LC-ωPBE-D3(BJ)/SMD//B3LYP-D4 predicts that the aqueous cleavage of the B-O bond of [BF3-OSiH3]⁻ (a cluster model of borosilicate glass) by acid hydrolysis with H3O⁺ (3 further explicit waters, etchant at 1 mol/L, direct path with no adduct) (remark: this method missed its lab check) has a Gibbs energy barrier at 25 °C (largest rise from the reactants or any minimum reached first) of 117.5 kJ/mol and a log10 of the Eyring rate per bond in s⁻¹ (25 °C, 1 mol/L of etchant) of -7.8.

harmonic transition-state theory on optB88-vdW//rev-vdW-DF2 predicts that MoOCl4* → MoCl4* + O* on Mo(321) precovered with 5.4 Al/nm² (1.11 nm² cell) (remark: the same calculation in rev-vdW-DF2 missed its lab check on clean surfaces' barriers; may be too fast, as any rise to the separated fragments isn't counted) has a log10 of the reaction probability per collision from the gas (300 °C) of 0.0.

HSE06 (relaxed in HSE06) predicts that self-trapped holes (a peroxide at charge +2) in amorphous In-Ga oxide (In:Ga = 1:5) (on atoms within a few Å of an O site at the top of the valence band, originally bonded to Ga at 1.77 Å, Ga at 1.78 Å) (remark: a learned potential made the glass; not checked against measurements, and a related check on crystals missed; one site in one model) has an effective correlation energy U of -0.51 eV.

HSE06 gives a nitrogen dopant on an oxygen site complexed with a nitrogen dopant on an oxygen site (N_O–N_O) in ZrHfO4 in Pc, #7 (polar orthorhombic phase, Hf and Zr in alternate (001) planes, charge -1, spin 1/2, on the O site with 2 Hf and 1 Zr at a mean 2.11 Å and the O site with 2 Hf and 2 Zr at a mean 2.19 Å, about C1 symmetry, nucleus: O with 2 Zr at 2.02 to 2.22 Å and 1 Hf at 2.11 Å, 2.86 Å from the atom with the most spin) (remark: this charge is never the stable one) a principal ¹⁷O hyperfine value (smallest in size) of -5.61 MHz, a principal ¹⁷O hyperfine value (middle in size) of -5.69 MHz, a principal ¹⁷O hyperfine value (largest in size) of -16.7 MHz and a core-polarization part of the isotropic ¹⁷O hyperfine coupling of 2.84 MHz.

r2SCAN+rVV10 gives the band of the Si-O stretch of OH bonded to Si (mixed with the bend of OH bonded to Si; motion of the slab's own bonds; 7 modes per cell) at the reacting site before the step O-SiMe3* + BCl3 → O-BCl2* + SiMe3Cl (earlier: SiMe3(NMe2) binds at O-H and loses NMe2 as HNMe2) on α-cristobalite SiO2(101) with 4.9 single silanols per nm² (1.6 nm² cell) (remark: such values missed their lab check in r2SCAN+rVV10) a harmonic wavenumber of the band's lowest mode of 892 cm-1, a harmonic wavenumber of the band's highest mode of 975 cm-1, a harmonic wavenumber (as seen by a field normal to the surface) of 928 cm-1 and a harmonic wavenumber (as seen by a field parallel to the surface) of 911 cm-1.

ωB97M-V/SMD//B3LYP-D4 with no outer waters gives [Al(C2H4NO2)3] in aqueous solution (octahedral, singlet, ligand bound by 3 amine N and 3 carboxyl O; ligand, in any protonation state: glycinate) an intrinsic atomic orbital charge on Al of 1.40 e, a mean intrinsic atomic orbital charge per glycinate ligand of -0.47 e and an intrinsic atomic orbital charge on the most positive H of 0.349 e.

DD-RSH-CAM predicts that an iridium dopant on a niobium site (Ir_Nb) in B-Nb2O5 has a distance from the Ir atom to its nearest neighbour, O (charge 0) of 1.76 Å, a displacement of the Ir atom from the lattice site (charge 0) of 0.20 Å, a distance from the Ir atom to its nearest neighbour, O (charge -1) of 1.89 Å, a displacement of the Ir atom from the lattice site (charge -1) of 0.21 Å, a distance from the Ir atom to its nearest neighbour, O (charge -2) of 1.96 Å and a displacement of the Ir atom from the lattice site (charge -2) of 0.24 Å.

r2SCAN gives P at an W site in a-W4N (mean over sites) (remark: not checked against measurements; a learned potential made the glass; sites were chosen for an easy hop of the host's atom) a binding energy to a neighbouring W vacancy (positive if they attract) of 0.34 eV, a barrier to hop into a neighbouring W vacancy of 0.53 eV and an activation energy of the vacancy hop relative to W's own (barrier difference less binding) of -0.68 eV.

r2SCAN predicts that a lithium dopant on a gallium site complexed with a magnesium dopant on a gallium site (Li_Ga–Mg_Ga) in hexagonal GaN (in its lowest form at each charge) (remark: the pair may not be bound; not checked against measurements) has a lowest principal value of the elastic dipole (positive if it expands the crystal) (charge -2, Fermi level at the valence band top) of 4.7 eV, a middle principal value of the elastic dipole (positive if it expands the crystal) (charge -2, Fermi level at the valence band top) of 6.3 eV and a highest principal value of the elastic dipole (positive if it expands the crystal) (charge -2, Fermi level at the valence band top) of 7.3 eV.

rev-vdW-DF2 predicts that the reaction HCO* → CO* + H* on Al-terminated Ni2Al3(10-11) (remark: not checked against measurements) has a reaction energy (each species adsorbed separately) of 1.01 eV.

r2SCAN+rVV10//rev-vdW-DF2 gives the reaction Zr(CH3)2* + H* → Zr(CH3)* + CH4* on Si-terminated ZrSi2(021) (axes c < a < b) (remark: this method puts whole depositions too far uphill) a reaction energy (each species adsorbed separately) of 0.19 eV.

r2SCAN ΔSCF on r2SCAN+rVV10 geometries gives a Cl atom (bonded to Ti; Cl-Ti 2.19 Å) of intact adsorbed TiCl4 on amorphous HfO2 with 6.7 F per nm² (coverage 0.84 per nm²) (remark: not checked against measurements; one small patch, and a learned potential made the glass; the surface is metastable, as it has a lower form; a bond of the surface opens) a core-level Cl 2p3/2 binding-energy shift (relative to Cl bonded to Ti in gaseous TiCl4) of -1.90 eV, an initial-state part of the Cl 2p3/2 shift (relative to Cl bonded to Ti in gaseous TiCl4) of -0.58 eV and a final-state (screening) part of the Cl 2p3/2 shift (relative to Cl bonded to Ti in gaseous TiCl4) of -1.32 eV.

LC-ωPBE-D3(BJ)/SMD//B3LYP-D4 gives Ge–Ge oxidation in Ge(OH)2F–GeH3 (Ge cluster model) by CH3CO3H(aq) (3 further explicit waters, etchant at 1 mol/L, multistep oxidation) (remark: this method missed its lab check) a Gibbs energy of the reactant complex relative to the separated reactants (25 °C) of 17.7 kJ/mol, a Gibbs energy of the first transition state relative to the separated reactants (Ge-O forms and 2 H transfers, 25 °C) of 62.9 kJ/mol, a Gibbs energy of the first intermediate relative to the separated reactants (adduct, 25 °C) of 37.3 kJ/mol, a Gibbs energy of the second transition state relative to the separated reactants (Ge-O forms, 25 °C) of 61.8 kJ/mol, a Gibbs energy of the second intermediate relative to the separated reactants (adduct, 25 °C) of 53.2 kJ/mol and a Gibbs energy of the third transition state relative to the separated reactants (Ge-O forms, Ge-Ge breaks and O-O breaks, 25 °C) of 133.0 kJ/mol.

harmonic transition-state theory on RPBE//rev-vdW-DF2 gives the formation of Ru(PF3)4* and PF3* from Ru(PF3)5* on the (0001) facet of Ru already carrying 1.9 PF3* per nm² (1.59 nm² cell) (remark: any barrier to entering the layer is left out; the saddle is mainly another motion than the bond's breaking; may be too fast, as any rise to the separated fragments isn't counted; further bonds break past the saddle) a log10 of the reaction probability per collision from the gas (300 °C, if the layer doesn't block it) of -25.4.

HSE06-D3(BJ) on r2SCAN+rVV10 geometries predicts that a bilayer of GaSe-type GaInS2 (S-Ga-In-S from the bottom) on PtSe2 in AbC BccB stacking (sites lettered from the bottom, anions in capitals, strained to a common lattice) (remark: not checked against measurements) has an electrostatic potential step (vacuum above minus below) of -401.8 mV.

HISS predicts that V_O + S near the interface of a-Al2O3 on a-In3GaZn2O8 (0.4 Å into the amorphous Al2O3 from interface 1) (remark: one site in one model; a lower structure may be missing; the passivant doesn't stay bonded at the defect; its depth differs with its charge; not checked against measurements) has a passivation reaction energy (negative if exothermic) exchanging atoms with orthorhombic S8 (Fermi level at mid-gap of amorphous In3GaZn2O8) of 0.42 eV and a passivation reaction energy (negative if exothermic) from H2S, releasing H2 (Fermi level at mid-gap of amorphous In3GaZn2O8) of 0.92 eV.

r2SCAN predicts that a periodically ordered alloy containing 1 Be_Al per 8 Al lattice sites in AlN in P63mc, #186 (wurtzite structure, neutral Al7BeN8 cell of symmetry P3m1, in tension along [0001], other stresses relaxed) (remark: the cell distorts with no load, and only one orientation of that was followed) has a magnetic moment (per 16-atom cell, at 12.5% tensile strain) of 1 μB, a magnetic moment (per 16-atom cell, at 15% tensile strain) of 1 μB, a magnetic moment (per 16-atom cell, at 16.5% tensile strain) of 1 μB, a magnetic moment (per 16-atom cell, at 17.5% tensile strain) of 1 μB, a magnetic moment (per 16-atom cell, at 18.8% tensile strain) of 1 μB and a magnetic moment (per 16-atom cell, at 20% tensile strain) of 1 μB.

RPBE gives P substituting for Si at the coincidence interface of tetragonal MoSi2(110) with N-terminated TiN(111) (one solute atom per 0.71 nm², matched at 4:9 surface cells, rotated by 0.1°, TiN strained by 0.9% and 0.6%) (remark: not checked against measurements; an idealized interface, with no sites tried inside the TiN) a segregation energy from a substitutional site in bulk MoSi2 (negative if bound) (most stable site) of -0.51 eV.

PBEsol at r2SCAN's lattice gives an aluminum dopant on a silicon site complexed with a phosphorus dopant on a silicon site (Al_Si–P_Si) in 4H-SiC (4H polytype, charge 0, C1 symmetry) a mean distance from P to 4 C neighbours (for the defect's P) of 1.814 Å.

ωB97M-V/SMD//B3LYP-D4 predicts that the aqueous oxidation of the Si-Si bond of SiF3-Si(SiH3)(GeH3)2 (a cluster model of SiGe) by HO2⁻ (3 further explicit waters, etchant at 1 mol/L, multistep oxidation) (remark: this method missed its lab check) has a gas-phase electronic part of the Gibbs energy barrier at 25 °C of 8.3 kJ/mol, a continuum solvation part of the Gibbs energy barrier at 25 °C of 35.6 kJ/mol, a zero-point part of the Gibbs energy barrier at 25 °C of -5.0 kJ/mol, a thermal enthalpy part of the Gibbs energy barrier at 25 °C of -0.5 kJ/mol and an entropic (-TΔS) part of the Gibbs energy barrier at 25 °C of 1.1 kJ/mol.

harmonic transition-state theory on RPBE//rev-vdW-DF2 gives the elementary step CH2CHCH* + O* → CH2CCH* + OH* on Rh(100) a log10 of the forward rate constant in s⁻¹ (200 °C, per site at unit coverages) of 1.1, a log10 of the forward rate constant in s⁻¹ (300 °C, per site at unit coverages) of 3.2, a log10 of the forward rate constant in s⁻¹ (400 °C, per site at unit coverages) of 4.6 and a log10 of the backward rate constant in s⁻¹ (300 °C, per site at unit coverages) of -0.7.

HSE06 predicts that a cobalt interstitial defect (Co_i) in hexagonal La2O3 in P-3m1, #164 (remark: a lower state may be missing; the carriers may be the host's own; a charge may not be stable; a further charge may be stable; this method missed its lab check) has a highest stable charge of 5 e.

harmonic transition-state theory on rev-vdW-DF2 predicts that cyclo[CH2CH2CH2CH2CH]* → cyclo[CH2CH2CH2CHCH]* + H* on Al/Ru-terminated RuAl(110) (remark: this method missed its lab check on barriers) has a log10 of the forward rate constant in s⁻¹ (200 °C) of 13.0, a log10 of the forward rate constant in s⁻¹ (300 °C) of 13.1, a log10 of the forward rate constant in s⁻¹ (400 °C) of 13.1 and a log10 of the backward rate constant in s⁻¹ (300 °C, per site at unit coverages) of 8.1.

RPBE gives Zn diffusion along the Cu(111)/Ru(0001) coincidence interface (matched at 13:12 surface cells, rotated by 16.1°, Ru strained by -2.7% and -2.7%) (remark: the same calculation in r2SCAN missed its lab check; an idealized interface) a segregation energy from its most stable site in bulk Cu (negative if bound) of -0.14 eV.

PW6B95-D3(BJ)//ωB97X-D3(BJ) predicts that the pre-reactive complex for gas-phase ligand exchange between HfH3(CH3O) and AlH3 to form HfH4 and AlH2(CH3O) (singlet) (remark: not checked against measurements) has an enthalpy at 298 K relative to the separated reactants of -175.8 kJ/mol.

HSE06//r2SCAN+rVV10 gives initially bare rutile GeO2(110), after adsorbing 1.9 HF per nm² (1.07 nm² cell) (remark: sensitive to the slab's thickness) a highest occupied level of the slab's upper half (relative to vacuum) of -8.99 eV and a lowest unoccupied level of the slab's upper half (relative to vacuum) of -4.75 eV.

r2SCAN predicts that a Zn atom (bonded to 4 O; to 5 O without the defect; 2.44 Å from the defect) at interstitial H (charge +1; as a hydroxyl; nearest metals Zn at 2.4 Å, Zn at 2.5 Å, Zn at 2.5 Å, Zn at 2.6 Å and Zn at 2.6 Å) in amorphous In-Zn oxide (In:Zn = 1:5) (remark: not checked against measurements; a learned potential made the glass; includes a lasting rearrangement of the glass; without the cell's charged background, about 0.2 eV higher per unit of positive charge; with the core hole its sign may differ) has an initial-state Zn 1s binding-energy shift (relative to its element's mean in the defect-free film) of -0.37 eV and an initial-state Zn 1s binding-energy shift (relative to the same atom without the defect) of 0.14 eV.

r2SCAN+rVV10 gives B2H6 adsorbed at the bare (110) facet of In0.5Ga0.5As (coverage 0.69 per nm², intact) (remark: the alloy is an ordered stand-in) a net Bader charge on the adsorbate of 0.00 e and a vacuum level shift on adsorption of -0.20 eV.

r2SCAN molecular dynamics predicts that one impact of a neutral 25 eV He atom on rearranged form of amorphous Si3N4 with F and NH (incident along the normal, aimed at a point 0.1 Å from the highest Si atom, on a line that passes 0.69 Å from F 0.6 Å above the top and 0.10 Å from Si 0.8 Å below the top, slab at 0 K, at the moment of the greatest force on the projectile) (remark: one trajectory, not a mean; a learned potential made the glass) has a force on the projectile of 41.9 eV/Å, a distance from the projectile to the nearest F atom of 1.00 Å, a depth of the projectile (below the host's highest atom, negative above it) of -1.19 Å and a kinetic energy of the projectile of 12.25 eV.

r2SCAN+rVV10 predicts that a (0001)-oriented surface of SnS2 in P-3m1, #164 (1T polytype, 17.9 Å slab, relaxed in the 1×1 cell, cut between atomic planes 3.03 Å apart, with S outermost on both sides, for the Sn atom 1.46 Å below the outermost atom) has an outward displacement from the bulk site of 0.00 Å, a lateral displacement from the bulk site of 0.00 Å, a Bader charge of 1.67 e and a shortest Sn-S distance of 2.572 Å.

transition-state theory on RPBE with rev-vdW-DF2's prefactor predicts that a single germanium atom on the clean, distorted (100) face of cubic TaN (remark: the same calculation in r2SCAN+rVV10 missed its lab check on barriers; a soft, vacancy-free slab, unlike the real crystal) has a rate per path of hopping in the easiest direction (25 °C) of 0.014 s⁻¹, a rate per path of hopping in the easiest direction (100 °C) of 9.9 s⁻¹, a rate per path of hopping in the easiest direction (250 °C) of 18000 s⁻¹ and a rate per path of hopping in the easiest direction (400 °C) of 1.2e+06 s⁻¹.

HSE06 on r2SCAN geometries predicts that a Ga atom (bonded to 4 O; 3.43 Å from the defect) at interstitial H (charge -1; as a hydroxyl; nearest metals Ga at 2.5 Å, Zn at 2.5 Å, Ga at 2.6 Å, Ga at 2.7 Å and Ga at 2.9 Å) in Ga-Zn-O in the amorphous phase (Ga:Zn at. ratio 5:1) (remark: such values missed their lab check; a learned potential made the glass; metals trap two of the electrons) has a quadrupole coupling C_Q of ⁷¹Ga of -9.0 MHz.